Ag₃RuCl₂F₆ (C2/m)
functional: DFT-r2SCAN
density of states effective mass for electrons: 16 m₀
effective density of states in the conduction band at 300 K: 1.6e+21 cm⁻³
gap to the next-higher conduction band in the same spin channel: 0.00 eV
mh*: 2.1 m₀
density of states effective mass of holes: 3.0 m₀
effective valence band density of states (300 K): 1.3e+20 cm⁻³

NaCa2PuF8 (I4/mmm)
functional: DFT-r2SCAN
density of states effective mass for electrons: 20 m₀
effective density of states in the conduction band at 300 K: 2.2e+21 cm⁻³
gap to the next-higher conduction band in the same spin channel: 0.40 eV
energy distance to the bottom of the conduction band of opposite spin: 1.53 eV
density of states effective mass of holes: 21 m₀
effective valence band density of states (300 K): 2.4e+21 cm⁻³

LiAcPH (P4/nmm)
functional: DFT-r2SCAN
density of states effective mass for electrons: 0.61 m₀
effective density of states in the conduction band at 300 K: 1.2e+19 cm⁻³
spacing of the two lowest CBs: 1.26 eV
mh*: 0.97 m₀
density of states effective mass of holes: 2.2 m₀
effective valence band density of states (300 K): 8e+19 cm⁻³

Na2CdO2 (P21/c)
functional: DFT-r2SCAN
density of states effective mass for electrons: 0.35 m₀
effective density of states in the conduction band at 300 K: 5.2e+18 cm⁻³
spacing of the two lowest CBs: 2.16 eV
mh*: 4.1 m₀
density of states effective mass of holes: 5.7 m₀
effective valence band density of states (300 K): 3.5e+20 cm⁻³

cotunnite-type EuCl₂
functional: r2SCAN+rVV10
density of states effective mass for electrons: 0.44 m₀
effective density of states in the conduction band at 300 K: 7.4e+18 cm⁻³
gap to the next-higher conduction band in the same spin channel: 0.50 eV
energy distance to the bottom of the conduction band of opposite spin: 0.50 eV
density of states effective mass of holes: 39 m₀
effective valence band density of states (300 K): 6.2e+21 cm⁻³

K₂BiAlTe₄ (I4̄2m)
functional: r2SCAN+rVV10
density of states effective mass for electrons: 1.8 m₀
effective density of states in the conduction band at 300 K: 6e+19 cm⁻³
spacing of the two lowest CBs: 0.31 eV
mh*: 0.48 m₀
density of states effective mass of holes: 0.94 m₀
effective valence band density of states (300 K): 2.3e+19 cm⁻³

Co2Mn3O8 (Pmn21)
functional: r2SCAN+U
density of states effective mass for electrons: 3.0 m₀
effective density of states in the conduction band at 300 K: 1.3e+20 cm⁻³
gap to the next-higher conduction band in the same spin channel: 0.00 eV
energy distance to the bottom of the conduction band of opposite spin: 0.60 eV
mh*: 9.2 m₀
density of states effective mass of holes: 7.7 m₀

WO₂(TeO₃) (Cc)
functional: DFT-r2SCAN
density of states effective mass for electrons: 3.2 m₀
effective density of states in the conduction band at 300 K: 1.4e+20 cm⁻³
spacing of the two lowest CBs: 0.61 eV
mh*: 1.5 m₀
density of states effective mass of holes: 1.6 m₀
effective valence band density of states (300 K): 5.3e+19 cm⁻³

C10H14Br2ClN (P-1)
functional: r2SCAN+rVV10
density of states effective mass for electrons: 4.8 m₀
effective density of states in the conduction band at 300 K: 2.7e+20 cm⁻³
spacing of the two lowest CBs: 0.01 eV
mh*: 4.0 m₀
density of states effective mass of holes: 6.6 m₀
effective valence band density of states (300 K): 4.3e+20 cm⁻³

Tl₂BiInBr₆ (R3)
functional: r2SCAN+rVV10
density of states effective mass for electrons: 5.1 m₀
effective density of states in the conduction band at 300 K: 2.9e+20 cm⁻³
spacing of the two lowest CBs: 0.11 eV
mh*: 0.70 m₀
density of states effective mass of holes: 0.66 m₀
effective valence band density of states (300 K): 1.3e+19 cm⁻³

NiS6F2 (C2/m)
functional: r2SCAN+rVV10
density of states effective mass for electrons: 2.1 m₀
effective density of states in the conduction band at 300 K: 7.5e+19 cm⁻³
spacing of the two lowest CBs: 0.70 eV
mh*: 1.5 m₀
density of states effective mass of holes: 3.0 m₀
effective valence band density of states (300 K): 1.3e+20 cm⁻³

CuMoTeO6 (P-421m)
functional: r2SCAN+rVV10
density of states effective mass for electrons: 3.8 m₀
effective density of states in the conduction band at 300 K: 1.9e+20 cm⁻³
gap to the next-higher conduction band in the same spin channel: 0.00 eV
energy distance to the bottom of the conduction band of opposite spin: 2.08 eV
mh*: 3.3 m₀
density of states effective mass of holes: 5.5 m₀